DFT results

optB86b-vdW run on CoHfAs in Pnma, neutral cobalt vacancy (VCo), 24-atom cell, from the pure elements (remark: doubtful: it includes the strain energy of another functional's geometry) finished: defect formation enthalpy ΔHf = 0.93 eV